Formula, Symmetry, Method, Enthalpy of mixing ΔH_mix from the Cc end members Cd3SSe2 and Hg3SSe2 [meV per atom]
Hg5CdS2Se4, P1, r2SCAN, 0.255